Calculated properties

Within r²SCAN, tetragonal Sr$_4$SbAsBr$_2$ (No. 119) is found to have an E$_f$ of -1.83 eV/atom.
Within r²SCAN, a Mn atom occupying a Sc lattice site in rhombohedral Sc$_2$IrNi$_3$ (No. 166) (1 out of 8) is found to have a density of states within about 0.4 eV of the Fermi energy of 0.810 states/eV per atom, a spin polarization near E$_F$ of -12.19 %, a net spin magnetization integrated over the cell of 6.393 Bohr magnetons and a largest on-site spin moment of 4.017 Bohr magnetons.
S substituting for I in LaFBrI (R3m) (1 in 7) was studied in r2SCAN+D3(BJ), where its ΔE$_{sub}$ equals 2.28 eV.
Within r2SCAN+SOC, the orthorhombic YPdGa (001) surface (No. 62) (slab thickness = 7.5 Å) (remark: doubtful: it includes the strain energy of another functional's geometry) is found to have a γ$_{surf}$ of 1.58 J/m^2.
Within r²SCAN, the tetragonal SrTaIr (100) surface (No. 129) (slab thickness = 9.0 Å) is found to have a mean nearest-neighbour distance of 2.787 Å, a slab thickness d between the centres of the outermost atoms of 7.074 Å and a minimum atomic pair distance r$_{min}$ of 2.432 Å.
orthorhombic CoNi$_2$Cu$_3$Al$_6$ (No. 65) was studied in AM05 (remark: doubtful: it includes the strain energy of another functional's geometry), where its E$_f$ equals -0.46 eV/atom.
Within WC, a Fe atom occupying a Co lattice site in hexagonal SrCo$_2$Ga$_9$ (No. 191) (1 out of 4) is found to have a density of states within about 0.4 eV of the Fermi energy of 0.260 states/eV per atom.
Within PBEsol, orthorhombic Cs$_2$InBr$_2$Cl$_3$ (No. 42) is found to have a G$_{VRH}$ of 3.46 GPa, an isotropic Young's modulus in the Voigt–Reuss–Hill (VRH) scheme of 9.24 GPa, a Γ-point frequency of the computational cell's topmost phonon branch of 304.1 cm^-1, an energy relative to the composition-weighted average of Cs$_2$InCl$_5$ and Cs$_2$InBr$_5$ in their I4mm forms of 3.267 meV atom⁻¹, a VRH Poisson's ratio of 0.334 and a longitudinal wave speed c$_L$ in a polycrystal of 1.965 km s⁻¹.
MgTl2ZnF6 (Fm-3m) was studied in HSE06, where its calculated widest gap in the density of states around E$_F$ equals 5.123 eV and its calculated HOMO-LUMO gap equals 5.123 eV.
Within HSE06, an As atom occupying a S lattice site in monoclinic NaLiH$_2$S$_2$ (No. 5) (1 out of 8) is found to have a calculated HOMO-LUMO gap of 1.437 eV and a net spin magnetization integrated over the cell of 1 Bohr magnetons.
Within TM, an In atom occupying a Mg lattice site in tetragonal MgTaPd$_6$ (No. 123) (1 out of 4) (remark: doubtful: it includes the strain energy of another functional's geometry) is found to have a ΔE$_{sub}$ of -0.30 eV.
The (001) surface of BaSr2Pd (Cmcm) (15.5 Å film) was studied in r2SCAN+SOC, where its γ$_{surf}$ equals 0.35 J/m^2.
Within SOGGA, a neutral S vacancy (site 1 of 4) in In5S7 (C2/m) (36-atom cell) is found to have a density of states within about 0.4 eV of the Fermi energy of 0.170 states/eV per atom.
The neutral Ba vacancy in cubic ordered Ba$_{0.75}$Sr$_{0.25}$Au (No. 229) (32-atom supercell) was studied in r²SCAN, where its density of states within about 0.4 eV of the Fermi energy equals 0.693 states/eV per atom.
Rh substituting for Co in delafossite PdCoO2 (R-3m) (1 in 7) was studied in HSE06, where its density of states within about 0.4 eV of the Fermi energy equals 0.088 states/eV per atom.
Within PBEsol, Mg2La2Sb2O (I4/mmm) is found to have a mean atomic volume of 22.8 Å^3/atom.